Within r2SCAN+rVV10, the reaction iPrOH → OiPr* + H* (by O-H scission, opening one of the surface's Si-O bonds; iPrOH = isopropanol) on methylated amorphous SiO₂ as a model for SiOCH, with 2.8 Si–CH₃ nm⁻² and 1.4 OH nm⁻² (1.45 nm² of surface per supercell) (remark: one patch of a glass that a learned potential made; the slab may have a lower form) is found to have a dTS(H–O) of the bond formed in the reaction of 1.26 angstrom, a dTS(O–Si) of the bond formed in the reaction of 1.75 angstrom, an O–H separation at the saddle point for the bond that breaks of 1.15 angstrom, an O–Si separation at the saddle point for the bond that breaks of 2.01 angstrom and a lower limit on the imaginary-mode wavenumber at the TS of 850 cm-1.